r2SCAN ΔSCF predicts that the nearest metal to an H on metal at an O vacancy holding one H (charge +1) in a-In-Zn-O (cation ratio In:Zn = 1:5) (remark: not checked against measurements; a learned potential made the glass; without the cell's charged background, about 0.2 eV higher per unit of positive charge; some sites include a lasting rearrangement of the glass) has an avg. ΔBE(Zn 2p) (18 Zn sites, vs. mean Zn BE of the defect-free film) of 0.30 eV, a lowest Zn 2p binding energy shift among 18 Zn sites with respect to the Zn average in the defect-free film of -0.05 eV and a XPS binding-energy shift of Zn 2p from the zinc average in the defect-free film (highest value among 18 sites where the probed atom is Zn) of 0.67 eV. HSE06 ΔSCF on r2SCAN geometries gives a Zn atom (neighbours O at 1.88, 1.92, 1.99 and 2.04 Å; nearest metal Zn at 2.94 Å; 2.89 Å from the defect) at an O vacancy (charge +2; the missing O was bonded to 1 Ga and 3 Zn; nearest metals Zn at 2.5 Å, Zn at 2.7 Å, Zn at 2.8 Å, Zn at 2.9 Å and Ga at 3.0 Å) in a-Ga-Zn-O (cation ratio Ga:Zn = 1:2) (remark: not checked against measurements; a learned potential made the glass; includes a lasting rearrangement of the glass; without the cell's charged background, about 0.2 eV higher per unit of positive charge) a Zn 2p core-level binding energy shift relative to the Zn average in the defect-free film of -1.05 eV. HSE06 ΔSCF on r2SCAN geometries predicts that a Zn atom (with a share of the trapped electrons; neighbours O at 1.86 and 2.01 Å; H at 2.00 Å; nearest metal In at 2.57 Å; 2.0 Å from the defect) at an O vacancy holding one H (charge -1; as H on metal; the missing O was bonded to 1 In and 3 Zn; nearest metals Zn at 1.7 Å, Zn at 1.9 Å, Zn at 2.0 Å, In at 2.4 Å and Zn at 3.6 Å) in amorphous mixed oxide of indium, gallium and zinc in the atomic proportions 1:1:4 (remark: not checked against measurements; a learned potential made the glass; it may ionize in a larger cell; metals trap two of the electrons, and in HSE06 such forms are almost never as stable as charge +1; includes a lasting rearrangement of the glass; without the cell's charged background, about 0.2 eV higher per unit of positive charge) has a Zn 2p core-level binding energy shift relative to the Zn average in the defect-free film of 0.16 eV. LAK ΔSCF on r2SCAN geometries predicts that a Zn atom (neighbours O at 1.92, 1.92 and 2.06 Å; H at 1.72 Å; nearest metal In at 2.80 Å; 1.72 Å from the defect) at an O vacancy with one H 2.2 Å away (charge -1; as H on metal; the missing O was bonded to 2 In and 1 Ga; the metals nearest to the vacant site are In at 1.4 Å, In at 1.9 Å, Ga at 2.9 Å, Zn at 3.0 Å and Ga at 3.1 Å) in amorphous InGaZnO4 of low density (5.53 g/cm³) (remark: not checked against measurements; a learned potential made the glass; it may ionize in a larger cell; metals trap two of the electrons, and in HSE06 such forms are almost never as stable as charge +1; without the cell's charged background, about 0.2 eV higher per unit of positive charge) has a Zn 2p core-level binding energy shift relative to the Zn average in the defect-free film of -0.33 eV. LAK ΔSCF on r2SCAN geometries gives a Zn atom (with a share of the trapped electrons; neighbours O at 1.95, 1.97 and 2.06 Å; nearest metal Zn at 2.52 Å; 4.14 Å from the defect) at interstitial H (charge -1; as a hydroxyl; nearest metals Zn at 2.3 Å, Zn at 2.4 Å, Zn at 2.6 Å, Ga at 2.6 Å and Zn at 2.6 Å) in amorphous Ga-Zn oxide (Ga:Zn = 1:5) (remark: not checked against measurements; a learned potential made the glass; metals trap two of the electrons, and in HSE06 such forms are almost never as stable as charge +1; includes a lasting rearrangement of the glass; without the cell's charged background, about 0.2 eV higher per unit of positive charge) a Zn 2p core-level binding energy shift relative to the Zn average in the defect-free film of 0.13 eV. PBEsol ΔSCF on HSE06 geometries predicts that a Zn atom (bonded to 3 O at 1.97 to 2.07 Å and 1 N at 2.00 Å; bonded to the added N; 3.1 Å into the amorphous InGaZn4O7 from the interface) at an O vacancy with added N (charge +4; spin moment 1 μB; 1.7 Å into the amorphous InGaZn4O7 from the interface) in a stack of a-Al2O3 on a-InGaZn4O7 (remark: atoms' shifts narrowly missed their lab check; one small model of the interface; the mean of any spin-split line; includes a wider rearrangement of the stack; atoms move off their sites) has a ΔBE (Zn 2p, same atom, with defect minus without) of 0.72 eV. LAK ΔSCF on r2SCAN geometries gives a Zn atom (neighbours O at 1.98, 1.99, 2.01 and 2.18 Å; nearest metal Ga at 2.88 Å) in amorphous In-Ga-Zn oxide (In:Ga:Zn = 1:3:2) (defect-free, quenched sample 8) (remark: not checked against measurements; a learned potential made the glass) a Zn 2p core-level binding energy shift relative to the Zn average in the defect-free film of 0.32 eV.